First-principles data

| Compound | Symmetry | System | Method | E_surf [J/m^2] |
|---|---|---|---|---|
| Ba3Mn2As2Te2 | R-3m | (10-17) surface | r²SCAN | 0.3 |